vdW-DF2 run on Br1 I5 Ir1 Li1 Rb2 [#8] finished: ΔE_mix vs. P-3m1 Rb2LiIrBr6 and P-3m1 Rb2LiIrI6 = -3.036 meV atom⁻¹